Simulation summary

HSE06 hybrid DFT gives an O dangling bond (backed by one Ge) near the interface of GeO2 on Ge(111) (5.3 Å into the amorphous GeO2 from interface 2) (remark: one site in one model; this method missed its lab check) an isotropic O-17 hyperfine coupling constant of the atom with the largest spin density, charge state 0 of -35.6 MHz.

HSE06 hybrid DFT gives substitutional indium (In_Si) near the interface in an amorphous SiO2-on-InGaZnO4 stack, both layers amorphous (distance to interface 2 = 5.8 Å, in a-SiO2, O coordination number 4) (remark: one site in one model; this method missed its lab check) an isotropic O-17 hyperfine coupling constant of the atom with the largest spin density, charge state +2 of -51.5 MHz.

HSE06 hybrid DFT predicts that an O interstitial defect near the Al2O3–GaN(0001) interface (3.8 Å into the amorphous Al2O3 from interface 1, the Ga face, (0001), of GaN against Al2O3, bonded to 2 Al + 1 Ga at charge 0, bonded to 2 Al + 1 Ga at charge -2) (remark: one site in one model; the defect moves or rebonds away from this site; this method missed its lab check) has an isotropic O-17 hyperfine coupling constant of the atom with the largest spin density, charge state -1 of -84.4 MHz.

HSE06 hybrid DFT predicts that interstitial chlorine near the interface between amorphous Al2O3 and the underlying amorphous InGaZnO4 (in InGaZnO4 (amorphous), d = 0.9 Å from interface 1, bonded neighbours 1 Ga + 1 Zn and 1 Ga + 1 Zn in charge states +1 and -1, respectively) (remark: one site in one model; the defect moves or rebonds away from this site; this method missed its lab check) has an isotropic O-17 hyperfine coupling constant of the atom with the largest spin density, charge state 0 of -58.8 MHz.

HSE06 hybrid DFT predicts that interstitial oxygen near the interface between amorphous Al2O3 and the underlying amorphous InGaZn4O7 (depth of 0.1 Å in amorphous Al2O3 from interface 1, 2 O neighbor(s) in charge state +2, 2 Al and 3 Zn neighbor(s) in charge state -2) (remark: one site in one model; its depth differs with its charge; this method missed its lab check) has an isotropic O-17 hyperfine coupling constant of the atom with the largest spin density, charge state +1 of -52.7 MHz.

HSE06 hybrid DFT gives interstitial oxygen near the interface between amorphous ZrO2 and the underlying amorphous Al2O3 (interface 2, 4.4 Å into a-ZrO2, charge +2: bonded to 2 O + 1 Zr, charge -2: bonded to 3 Zr) (remark: one site in one model; this method missed its lab check) an isotropic O-17 hyperfine coupling constant of the atom with the largest spin density, charge state +1 of -44.5 MHz.

HSE06 hybrid DFT gives interstitial oxygen near the interface between amorphous HfO2 and the underlying amorphous Al2O3 (1.8 Å deep in the a-HfO2 layer measured from interface 1, with bonds to 2 Al and 1 O when charged +2, and to 4 Al when charged -2) (remark: one site in one model; its depth differs with its charge; this method missed its lab check) an isotropic O-17 hyperfine coupling constant of the atom with the largest spin density, charge state -1 of -55.8 MHz.

HSE06 hybrid DFT predicts that interstitial O near the SiO2/Al0.25Ga0.75N interfaces on both polar faces (0.5 Å into the amorphous SiO2 from interface 2, the N face, (000-1), of Al0.25Ga0.75N against SiO2, bonded to 1 Ga + 1 Si at charge +2, bonded to 1 Ga + 1 Si at charge -2) (remark: one site in one model; the defect moves or rebonds away from this site; this method missed its lab check) has an isotropic O-17 hyperfine coupling constant of the atom with the largest spin density, charge state +1 of -55.5 MHz.

HSE06 hybrid DFT gives interstitial oxygen near the interface between amorphous HfO2 and the underlying amorphous InGa3Zn2O8 (3.1 Å deep in the a-HfO2 layer measured from interface 1, with bonds to 1 Hf and 2 O when charged +2, and to 4 Hf when charged -2) (remark: one site in one model; its depth differs with its charge; this method missed its lab check) an isotropic O-17 hyperfine coupling constant of the atom with the largest spin density, charge state -1 of -55.2 MHz.

HSE06 hybrid DFT predicts that substitutional gallium (Ga_Al) near the interface in an amorphous Al2O3-on-InGa3Zn2O8 stack, both layers amorphous (distance to interface 2 = 0.3 Å, in a-Al2O3, O coordination number 4) (remark: one site in one model; this method missed its lab check) has an isotropic O-17 hyperfine coupling constant of the atom with the largest spin density, charge state +1 of -60.2 MHz.

HSE06+D3(BJ) predicts that an S vacancy with added 2 F near the interface of amorphous HfO2 on monolayer MoS2 (1.5 Å into the monolayer MoS2 from interface 1) (remark: one site in one model; this method missed its lab check) has an isotropic O-17 hyperfine coupling constant of the atom with the largest spin density, charge state +1 of -46.8 MHz.

HSE06 hybrid DFT gives substitutional zinc (Zn_Hf) near the interface in an amorphous HfO2-on-InGaZn4O7 stack, both layers amorphous (distance to interface 1 = 2.5 Å, in a-HfO2, O coordination number 7) (remark: one site in one model; this method missed its lab check) an isotropic O-17 hyperfine coupling constant of the atom with the largest spin density, charge state -1 of -43.9 MHz.